Simulation summary

* Al3Ga2InN6 (#156), neutral gallium-site vacancy (V_Ga) (site 1 of 2), 36-atom supercell, referenced to the pure elements: SevenNet-0 (machine-learned potential) defect formation energy 7.22 eV